Zr3TiMo2N6 [P-1] / HSE06 / electronic DOS in a window of about ±0.4 eV centered on the Fermi energy 0.277 states/eV per atom
tetragonal YCo4Sn6 [I-42m, No. 121], (001) face, 13.9 Å thick film / HSE06 / electronic DOS in a window of about ±0.2 eV centered on the Fermi energy 0.423 states/eV per atom
orthorhombic Ag5AuSn2 [Amm2, No. 38] / HSE12s / volume per atom 19.6 Å^3/atom
orthorhombic Rb2PdO2 [Immm, No. 71], S incorporated on the O sublattice, substituted fraction x = 1/14 / HSE06 / unit-cell parameter a 3.209 Å / cell length b 6.345 Å / lattice parameter c 9.173 Å / mean dopant–neighbour distance over the 2 closest atoms 2.275 Å / relative variation of the volume per atom 3.778 %
CaAu2AgZn2 [P-3m1], Hg substituting for Zn, 1 in 12 / r2SCAN / unit-cell parameter a 4.494 Å / lattice parameter c 6.623 Å / mean dopant–neighbour distance over the 7 closest atoms 2.953 Å / relative variation of the volume per atom 0.926 %
orthorhombic MgCd2Hg2Te5 [Imm2, No. 44], (010) face, 9.2 Å thick film / HSE06 / IP 5.66 eV
hexagonal CoIn [P6/mmm, No. 191] / PBEsol+DMFT / maximum dynamically screened moment of a d shell in the paramagnetic state 0.780 Bohr magnetons / largest equal-time local magnetic moment of any d shell 1.549 Bohr magnetons / mass enhancement factor 2.373
CuPN2 [I-42d], In substituting for P, 1 in 8 / HSE06 (remark: doubtful: the cells may be in different spin or electronic states, so their differences needn't come from the stated change) / theoretical largest energy gap near the Fermi level 2.881 eV / theoretical HOMO-LUMO energy gap ΔEHL 0.000 eV
rhombohedral Hf3TiS8 [R-3m, No. 166], two-dimensional (2D) nanosheet, 1-layer / r2SCAN+D3(BJ) / cleavage energy 0.33 J/m^2
Ta2Rh3 [Fdd2], (100) surface, 9.4 Å film / vdW-DF-cx / work function φ 4.88 eV
trigonal Ti2CN [P3m1, No. 156], Hf incorporated on the Ti sublattice (site 6 of 6), substituted fraction x = 1/24 / LDA / electronic DOS in a window of about ±0.4 eV centered on the Fermi energy 0.313 states/eV per atom
monoclinic CoAlCl6 [C2, No. 5], two-dimensional (2D) nanosheet, 1-layer / HSE06 / theoretical smallest direct gap 3.722 eV
Cu2GeSeTe2 [Imm2], (100) surface, 8.5 Å film / vdW-DF-C09 (remark: doubtful: it includes the strain energy of another functional's geometry) / E_surf 0.56 J/m^2
monoclinic Co2Ag2Cu3 [Cm, No. 8], Pd incorporated on the Ag sublattice (next to 4 Ag, 5 Co and 3 Cu), substituted fraction x = 1/10 / PBEsol / electronic DOS in a window of about ±0.4 eV centered on the Fermi energy 0.750 states/eV per atom / spin polarization P close to the Fermi level -57.27 % / total spin moment per cell 16.15 Bohr magnetons / maximum spin magnetic moment on a single atom 1.673 Bohr magnetons
Ti2V2ZnAlC2 [Imm2] / PBEsol / theoretical energy gap 0.00 eV
rhombohedral Cs3Rb2CuBiSb [R3m, No. 160] / r2SCAN / enthalpy of formation -0.47 eV atom⁻¹
MgCd2Sn3O6 [P1], In substituting for Cd (site 1 of 2), 1 in 4 / HSE06+D3(BJ) / theoretical largest energy gap near the Fermi level 2.086 eV / theoretical HOMO-LUMO energy gap ΔEHL 0.000 eV
tetragonal Ag5ZnSb [P4/mmm, No. 123], Ni incorporated on the Zn sublattice, substituted fraction x = 1/4 / r2SCAN / energy of substitution 1.01 eV
orthorhombic CrGaS3 [Cmc21, No. 36] / PBE0-1/3 / magnetic moment per atom 0.60 Bohr magnetons per atom
SrUO4 [R-3m], (11-20) surface, 3.9 Å film / HISS / electron affinity (EA) 1.51 eV
cubic Nb3Al2C [P4132, No. 213], Zn incorporated on the Al sublattice, 12.5% Zn-doped / LDA / theoretical HOMO-LUMO energy gap ΔEHL 0.000 eV
monoclinic Ir3S2Te4 [C2/m, No. 12] / PBEsol / electronic DOS in a window of about ±0.4 eV centered on the Fermi energy 0.213 states/eV per atom
monoclinic Cs2SrSn2S4 [C2/m, No. 12] / LDA / enthalpy of formation -1.33 eV atom⁻¹
monoclinic SrAgO2 [C2/m, No. 12] / HSE06 / theoretical largest energy gap near the Fermi level 1.536 eV / theoretical HOMO-LUMO energy gap ΔEHL 1.536 eV
La2HfO5 [C2/c], neutral Hf interstitial, 48-atom cell, from the pure elements / r2SCAN / formation energy 4.21 eV
tetragonal TiNbWAl [P4mm, No. 99], (110) face, 6.9 Å thick film / rev-vdW-DF2 / work function φ 4.87 eV
1T-vanadium disulfide / HISS / maximum spin magnetic moment on a single atom 1.214 Bohr magnetons
hexagonal Ni5Si [P-62m, No. 189] / r2SCAN+rVV10 / electronic DOS in a window of about ±0.2 eV centered on the Fermi energy 1.205 states/eV per atom
β-Sr2SiO4 [P21/c], Mg substituting for Si, 1 in 4 / PBEsol / total spin moment per cell 2 Bohr magnetons / maximum spin magnetic moment on a single atom 0.512 Bohr magnetons
rhombohedral KScSe2 [R-3m, No. 166], (11-20) face, 5.9 Å thick film / PBEsol / E_surf 0.63 J/m^2
Ca2Ag [P-62m], (10-10) surface, 21.2 Å film / GAM (remark: doubtful: it includes the strain energy of another functional's geometry) / E_surf 0.66 J/m^2
hexagonal Ca5Ir3O12 [P-62m, No. 189], Co incorporated on the Ir sublattice, substituted fraction x = 1/6 / LDA / electronic DOS in a window of about ±0.4 eV centered on the Fermi energy 0.643 states/eV per atom / spin polarization P close to the Fermi level -7.87 % / total spin moment per cell 2.457 Bohr magnetons / maximum spin magnetic moment on a single atom 2.007 Bohr magnetons